At the PBEsol on r²SCAN geometries level, Fe on Zr's site in ZrSi2 (Cmcm) (remark: not checked against measurements; may not be converged with the cell's size) shows a solution energy of Fe relative to bulk Fe and bulk Zr of 3.29 eV. At the HSE06 level, O on Se's site in rhombohedral Bi2Se3 (R-3m) (on the 6c site with 3 Bi neighbours at a mean 2.85 Å) (remark: a lower state may be missing; this method missed its lab check) shows a single stable charge state of the dopant of 0.00 e. At the PBEsol + harmonic transition-state theory on rescaled r²SCAN geometries and vibrations level, diffusion of interstitial H in Ta₄N₃ (I4/mmm) (tunnelling ignored, direction of most rapid transport, along the (001) planes) (remark: not checked against measurements) shows a log₁₀ D (D in m²/s) at 100 °C of -49.8, a log₁₀ D (D in m²/s) at 400 °C of -30.0, a log₁₀ D (D in m²/s) at 800 °C of -20.9, an activation energy for diffusion from the Arrhenius slope at 400 °C of 3.28 eV and a base-10 logarithm of the Arrhenius prefactor for diffusion in m²/s at 400 °C of -5.5. According to r2SCAN, an O atom (bonded to 4 Zn; 3.82 Å from the defect) at an O vacancy (charge +2; the missing O was bonded to 4 Zn; nearest metals Zn at 2.1 Å, Zn at 2.6 Å, Zn at 2.7 Å, Zn at 2.8 Å and Zn at 3.4 Å) in amorphous Ga-Zn oxide (Ga:Zn = 1:5) (remark: not checked against measurements; a learned potential made the glass; without the cell's charged background, about 0.2 eV higher per unit of positive charge; with the core hole its sign may differ) has an initial-state O 1s core-level shift (CLS) from the mean O binding energy in the defect-free film of 0.22 eV and an initial-state O 1s core-level shift (CLS) from the same atom's binding energy in the pristine structure of 0.30 eV. At the rev-vdW-DF2 level, the band of the umbrella of CH3 bonded to N (mixed with the antisymmetric deformation of CH3 bonded to Si; 2 modes per cell) at the reacting site after the step SiMe3* → SiMe2* + Me* (earlier: SiMe3(NMe2) dissociates at its bond to NMe2) on adsorbate-free Ru(0001) (supercell cross-section 1.0 nm²) (remark: such values missed their lab check in r2SCAN+rVV10; the product may have lower forms) shows an ω_harm (intensity-weighted mean) of 1399 cm-1. According to RPBE//r²SCAN+rVV10, a neutral Al atom on Ge's site in Ge(001) surface with a 2×1 surface unit cell and Cl termination (periodic surface cell, 1.28 nm²) (remark: r2SCAN+rVV10 missed its lab check) has an E(layer 6) − E(layer 9) of -0.01 eV and a segregation energy from layer 9 to the outermost layer with the Cl at that surface site desorbed as ½ Cl₂, negative if favored of 1.69 eV. According to DD-PBE0 on HSE06 geometries, Ta on the Ga site in monoclinic gallium oxide (charge +1, spin 1/2, on the Ga site with 6 O at a mean 2.00 Å, about Cs symmetry, nucleus: Ga with 6 O at 1.91 to 2.08 Å, 3.14 Å from the atom with the most spin, mean of 2 alike) (remark: sensitive to the k-mesh; the isotropic part lacks core polarization) has an isotropic hyperfine parameter a(⁶⁹Ga) of 305 MHz and a b(⁶⁹Ga) (axial hf term, A∥ = a + 2b) of 2.87 MHz. At the ωB97M-V/SMD//B3LYP-D4 level, the second intermediate in the aqueous cleavage of the Hf-O bond of Hf(OH)3-OZr(OH)3 (a cluster model of doped or mixed HfO2) by H3PO4 (3 further explicit waters, etchant at 1 mol/L, a path on which the metal first binds the new group; at this point: with the bond whole and a new group other than water on the metal) shows a Wiberg bond order (WBO) of the hafnium–oxygen bond to the leaving group of 0.24 and an IAO atomic charge on the departing O atom of -0.69 e. At the r2SCAN level, an O atom (bonded to 1 In and 2 Zn; to 2 In and 2 Zn without the defect; 3.12 Å from the defect) at an O vacancy (charge +2; the missing O was bonded to 1 In and 2 Zn; nearest metals Zn at 2.1 Å, Zn at 2.1 Å, In at 2.5 Å, In at 3.4 Å and Zn at 3.5 Å) in amorphous In-Zn oxide (In:Zn = 1:1) (remark: not checked against measurements; a learned potential made the glass; without the cell's charged background, about 0.2 eV higher per unit of positive charge; with the core hole its sign may differ) shows an initial-state O 1s core-level shift (CLS) from the mean O binding energy in the defect-free film of -0.11 eV and an initial-state O 1s core-level shift (CLS) from the same atom's binding energy in the pristine structure of -0.17 eV. At the r2SCAN level, an As vacancy near the interface of Al2O3 on cation-terminated In0.5Ga0.5As(001) (7.9 Å into the In0.5Ga0.5As from interface 1, the upper cation-terminated (001) face of In0.5Ga0.5As against Al2O3, at a site bonded to 2 Ga + 2 In) (remark: one site in one model; one charge is only metastable; the same calculation in HSE06 missed its lab check) shows an E(+1/0) − EV, with EV of In₀.₅Ga₀.₅As of 0.49 eV. At the r²SCAN+rVV10 with HSE06 band edges level, F on the S site in stibnite antimony trisulfide (Wyckoff position 4c, coordinated by 3 Sb at an average distance of 2.75 Å) (remark: this method missed its lab check on levels) shows a ZPL for capture of a valence-band hole (initial charge state -1) of 1.28 eV, an E_rel (h⁺ capture at q = -1) of 0.73 eV, an average phonon energy ⟨ħω⟩ for hole trapping at a defect of charge -1 of 14 meV, a lower bound to the Huang-Rhys S factor for hole capture at a centre in charge state -1 of 53.2, a classical barrier height Eb for nonradiative h⁺ capture at q = -1 of 0.10 eV and a FWHM at 300 K of the luminescence from hole capture by a centre of charge -1 of 0.46 eV. At the harmonic transition-state theory on RPBE//rev-vdW-DF2 level, the reaction MoHCp(CO)3* → MoH(cyclo[CCHCHCHCH])(CO)3* + H* on Mo(110) (remark: an adsorbate's ring lies on the surface, and has nearly left its metal; a much lower path may exist; it probably has a faster way to split) shows a log10 of the reverse rate constant in s⁻¹ at 300 °C, per site at unit coverages of -3.4. According to rev-vdW-DF2, the reaction Zr(N(CH3)2)(Cp)* → Zr(Cp)* + N(CH3)2* on Al-terminated D023-ZrAl3(110) (remark: this method puts whole depositions too far uphill) has an energy of reaction with all species adsorbed separately of -0.37 eV. According to r2SCAN, a hydroxyl's H at interstitial H (charge -1; with two electrons trapped on metals) in amorphous indium gallium oxide with an atomic In:Ga ratio of 1:2 (remark: such values missed their lab check, which had only other elements; a learned potential made the glass; some sites may ionize in a larger cell; some sites aren't minima in HSE06; most sites include a lasting rearrangement of the glass; most sites are probably less stable than at charge +1) has an average absolute value of C_Q(²H) across the 4 O–H sites whose O has 2 In and 1 Ga bonded neighbors of 0.229 MHz, an average absolute value of C_Q(²H) across the 11 O–H sites whose O has 1 In and 1 Ga bonded neighbors of 0.249 MHz and an average absolute value of C_Q(²H) across the 7 O–H sites whose O has 1 In and 2 Ga bonded neighbors of 0.220 MHz. According to r²SCAN on HSE06 geometries, Ca on Y's site next to F on O's site in cubic Y2O3 (Ia-3) (charge +1, spin 1/2, on the Y site with 6 O at a mean 2.28 Å, about C1 symmetry, nucleus: O with 4 Y at 2.24 to 2.34 Å, 2.84 Å from the atom with the most spin) has a N↑ − N↓ in the atom's Voronoi cell of 0.096 electrons. At the r²SCAN+rVV10 level, Zr(NMe2)4 adsorbed on Ge(100)-(2×1), with one OH and one H on each dimer, and every OH on the same side of the row (coverage 0.78 × 10¹⁴ cm⁻², molecular state) (remark: at best metastable, as a reacted form is lower in r2SCAN+rVV10) shows a Bader charge on the adsorbate (net, positive for electron loss) of 0.05 e and a vacuum-level change caused by the adsorbate of 0.13 eV. At the HSE06 level, Ca on the Al site paired with Zr on the Al site in alpha-alumina (charge +2, spin 1, about C1 symmetry, nucleus: O with 3 Al at 1.86 to 1.93 Å, 1 Ca at 2.14 Å and 1 O at 2.14 Å, 2.14 Å from the atom with the most spin) shows a p-projected spin magnetization within the atom's PAW sphere of 0.351 electrons. According to DD-r²SCAN, a vacancy of O in cubic Sc2O3 (Ia-3) (net spin 1 μB at charge +1 and 0 μB at charge 0) (remark: such values missed their lab check) has an energy released on relaxing charge state +1 from the equilibrium geometry of charge state 0 to its own of 0.90 eV, a dimensionless Huang–Rhys coupling constant S for the defect relaxing in charge state +1 from its charge 0 geometry of 16, an effective harmonic phonon energy of the q = +1 potential energy curve in the +1/0 configuration coordinate diagram of 49 meV, an energy released on relaxing charge state 0 from the equilibrium geometry of charge state +1 to its own of 0.87 eV, a dimensionless Huang–Rhys coupling constant S for the defect relaxing in charge state 0 from its charge +1 geometry of 15 and an effective harmonic phonon energy of the q = 0 potential energy curve in the +1/0 configuration coordinate diagram of 48 meV. According to PBEsol on HSE06 geometries, Al on the Si site paired with Al on the Si site in sinoite (disilicon dinitride oxide) (charge +1, spin 3/2, about C1 symmetry, nucleus: Si with 1 O at 1.61 Å and 3 N at 1.71 to 1.74 Å, 1.74 Å from the atom with the most spin, mean of 2 alike) (remark: not a gapped ground state in this method) has a N↑ − N↓ in the atom's Voronoi cell of 0.000 electrons. According to r²SCAN + Landauer transport, Ti substituting for Ni at the (101) twin boundary in MnP-type NiSi (0.99 solute atoms per nm²) (remark: this method missed its lab check on pure metals' clean boundaries; a lower structure may exist; may not be converged) has a change in specific resistance relative to the clean grain boundary of 0.030 fΩ m², an area-specific resistance of 1.70 fΩ m², a R̄ of 51.5 % and a Landauer G/A of 0.3026 ×10¹⁵ S/m². At the HSE06 level, Ga on the Si site paired with N on the O site in alpha-quartz silica (P3₂21) (most stable configuration of each charge state) (remark: its two charges lie on unlike sites or axes; not checked against measurements) shows a (0/+) defect level above the top of the valence band of 1.75 eV. At the ωB97M-V/SMD//B3LYP-D4 level, the aqueous cleavage of the Si-O bond of SiF3-OSiH3 (a cluster model of SiO2) by water (helped by acetic acid) (3 further explicit waters, etchant at 1 mol/L, associative path) (remark: this method missed its lab check; the change with temperature is unreliable) shows a Gibbs free energy barrier at 80 °C (largest rise from the reactants or any preceding minimum) of 39.2 kJ mol⁻¹ and a per-bond log10 TST rate (rate in s⁻¹) for 1 M etchant at T = 80 °C of 7.1. At the r²SCAN on r²SCAN+rVV10 geometries level, a C atom (bonded to 3 H and Ga) of intact adsorbed GaMe3 on adsorbate-free W(110) (surface concentration Γ = 0.88 nm⁻²) (remark: at best metastable, as a reacted form is lower) shows a C Bader charge (ground state) of -0.43 e, a QTAIM charge of C in the presence of the core hole, including the hole's charge of -1.20 e and a Bader electron gain ΔN of the adsorbate in response to core ionization (overestimates the transferred charge) of 0.52. At the transition-state theory on PBEsol level, a single Cu atom adsorbed at the B step edge (triangular microfacet) of Zr(0001) (remark: the same calculation in r2SCAN+rVV10 missed its lab check on barriers) shows a step-down hop rate per path at 25 °C of 0.10 s⁻¹, a step-down hop rate per path at 100 °C of 49 s⁻¹, a step-down hop rate per path at 250 °C of 55000 s⁻¹ and a step-down hop rate per path at 400 °C of 2.7e+06 s⁻¹.